Computed values

Q: What does PET-OMAD-S (machine-learned potential) give for hexagonal SrNiO3 in P63/mmc (remark: doubtful: the cell is unstable against strain in DFT)?
A: The elastic constant C11 is 174.2 GPa, the elastic constant C12 is 64.18 GPa, the elastic constant C13 is 39.33 GPa, the elastic constant C33 is 252.4 GPa and the elastic constant C44 is -18.35 GPa.

Task: estimate the AM05 result for AuNb₄SiC₂ in #187.
Answer: density of states within about 0.4 eV of the Fermi level 0.498 states/eV per atom

Q: What does r²SCAN give for the (010) surface of V7Ru5 in Cmmm (12.6 Å film)?
A: The density of states within about 0.2 eV of the Fermi level is 0.812 states/eV per atom.

Q: What does r2SCAN+D3(BJ) give for Ga2Te4S in C2/m?
A: The hole mass (harmonic mean over directions) is 0.276 m_e, the shear modulus (Hill average) is 15.04 GPa, the Young's modulus (Hill average) is 36.79 GPa and the Poisson's ratio (Hill average) is 0.223.

Task: estimate the RS-DDH result for MgInAlSe4 in I-4.
Answer: calculated widest gap near the Fermi level 3.136 eV and calculated gap between filled and empty levels 3.136 eV

Task: estimate the HSE result for Sb_Te in InCuSTe in #9 (1 out of 8).
Answer: substitution energy 1.45 eV

Q: What does rVV10 give for In₃Bi₂SbTe₉ in #8?
A: The volume is 34.0 Å³/atom.

Task: estimate the HSE result for Ga₅In₂P₃Sb₄ in #1.
Answer: calculated gap between filled and empty levels 0.181 eV